{"formula": "Au1 Cu1 Ga2 La1(110)", "sg": "P4/nmm, no. 129", "case": "film thickness 4.3 Å", "xc": "optB88-vdW", "remark": "doubtful: it includes the strain energy of another functional's geometry", "surface energy σ [J/m^2]": 1.26}